Calculated properties

Al2Ti [Cmmm], titanium-on-aluminum antisite defect, Al at 4j, with b > a
functional: r2SCAN + defect scattering theory
remark: not checked against measurements
Δρ0,avg/c in the dilute limit: 49.3 μΩ cm per at.%
a-axis residual resistivity per atomic percent in the dilute limit: 32.3 μΩ cm per at.%
Δρ0,b/c in the dilute limit: 47.0 μΩ cm per at.%
c-axis residual resistivity per atomic percent in the dilute limit: 68.5 μΩ cm per at.%

the reaction (CH3)3CN* → CH3C(CH3)N* + CH3* on Si-terminated hexagonal MoSi2(10-11)
functional: harmonic transition-state theory on optB88-vdW//rev-vdW-DF2
remark: the same calculation in rev-vdW-DF2 missed its lab check on barriers
decadic logarithm of the forward rate coefficient in s⁻¹ at 200 °C: -7.2
decadic logarithm of the forward rate coefficient in s⁻¹ at 300 °C: -3.5
decadic logarithm of the forward rate coefficient in s⁻¹ at 400 °C: -0.9
log10 of the reverse rate constant in s⁻¹ at 300 °C, per site at unit coverages: -7.6

wurtzite AlN [P6_3mc], nitrogen–aluminum divacancy, charge 0, atom: N with 3 Al at 1.78 to 1.80 Å, 2.1 Å from the defect
functional: PBEsol ΔSCF on r2SCAN geometries
remark: such values missed their lab check
N 1s core-electron binding energy shift (ΔCEBE) relative to the pristine lattice: -1.81 eV

glassy InGaZnO4, O atom (bonded to 2 Ga and 2 Zn; 2.82 Å from the defect) at interstitial H (charge +1; as a hydroxyl; nearest metals Ga at 2.5 Å, Zn at 2.5 Å, Zn at 2.7 Å, Ga at 2.7 Å and Ga at 2.8 Å)
functional: r2SCAN
remark: such values missed their lab check; a learned potential made the glass; includes a lasting rearrangement of the glass
¹⁷O quadrupole coupling constant (C_Q): 4.30 MHz
electric field gradient asymmetry parameter: 0.48

monoclinic (P21/c) Hf0.5Zr0.5O2 with Si on 6.25% of the cation sites, clamped to the polar phase's (001) plane at -2% biaxial strain, in its own lowest orientation, one quasi-random Hf15Zr15Si2O64 cell
functional: r2SCAN
remark: not checked against measurements; the monoclinic phase is strongly distorted
relative energy with respect to the ferroelectric Pca2_1 film: -45.6 meV per formula unit

reaction IrCp(CO)2* → IrCp(CO)* + CO* on Ir(211)
functional: r2SCAN+rVV10//rev-vdW-DF2
remark: the same calculation in rev-vdW-DF2 missed its lab check; it probably has a faster way to split
ETS − E(gas-phase reactant): -5.45 eV

the reaction CHCHCHC(C)C* → CHCHCH* + CCC* on Ni/Si-terminated NiSi(111)
functional: rev-vdW-DF2
length of the breaking C-C bond at the TS: 2.26 Å
absolute value of the transition-state imaginary frequency, frozen slab: 270 cm^-1
net Bader charge of the adsorbate at the transition state: -4.17 e
ZPVE correction to the forward barrier height: -0.06 eV

a-In–Ga–Zn–O with cation ratio In:Ga:Zn = 10:1:1, O atom (bonded to 2 In and 1 Zn at 1.92 to 2.11 Å), defect-free, melt-quenched sample 3
functional: r2SCAN
remark: such values missed their lab check; a learned potential made the glass
¹⁷O quadrupole coupling constant (C_Q): 5.61 MHz
electric field gradient asymmetry parameter: 0.16